Computed values

SiOCH model surface of methylated a-SiO2 (2.8 Si-CH3/nm², 1.4 OH/nm²), reaction [C2H3O2]* + Ru(EtCp)(dmpd) → dmpd* + [C2H3O2]Ru(EtCp) (Ru(EtCp)(dmpd) = (2,4-dimethylpentadienyl)(ethylcyclopentadienyl)ruthenium) at a full inhibitor layer of acetic acid (bound by AcOH + OH* → C2H3O2* + H2O; 0.7 per nm²), cell footprint 1.45 nm² by r²SCAN+rVV10 (remark: not checked against measurements; a higher saddle may lie on the way; from a constrained structure, not a true saddle; one patch of a glass that a learned potential made; the slab may have a lower form) => ΔE‡ relative to the separated reactants 3.39 eV, ΔE‡ (from the adsorbed state) 4.06 eV
Cu (111), bare, reaction [C6H6N]* + SiH2I2 → I* + [C6H6N]SiH2I at a full inhibitor layer of aniline (bound by aniline → C6H6N* + ½ H2; 5.4 per nm²), cell footprint 1.48 nm² by rev-vdW-DF2//r²SCAN+rVV10 (remark: not checked against measurements; a lower path may exist; from a constrained structure, not a true saddle) => ΔE‡ relative to the separated reactants 4.42 eV, ΔE‡ (from the adsorbed state) 4.72 eV